C₆H₈Cl₆Cu₂N₄ (space group P1̄) (under biaxial strain of -1.6% in the (001) plane) was studied in LDA (remark: not the ground state), where its maximum local spin moment equals 0.064 Bohr magnetons.
RbMnSb (space group P4/nmm) was studied in vdW-DF-C09 (remark: doubtful), where its orientationally averaged effective hole mass (harmonic average) equals 0.770 m_0.
Within optB88-vdW, Sb3S2 (space group I4/mmm) is found to have a calculated band-gap energy of 0.0 eV.
Within HSE06, Na₂TeCl₄Br₂ (space group I4/mmm) is found to have a calculated band-gap energy of 2.9 eV.